Calculated properties

Crystal & System & Method & Remark & Valence band maximum below the vacuum level [eV] \\
\hline
GeSb₂Se₄ & isolated sheet & HSE06 & doubtful: the step to a band edge, which was taken from another method's bands, may not hold here & 5.75 \\
ordered MoS₁.₅Se₀.₅ & isolated sheet, strained +0.5% along both in-plane axes & SCAN & doubtful & 6.18 \\